{"formula": "half-Heusler HfCoSb", "xc": "r²SCAN", "mean Bader charge (Hf) [e]": 1.56, "mean Bader charge (Co) [e]": -0.99, "mean Bader charge (Sb) [e]": -0.57}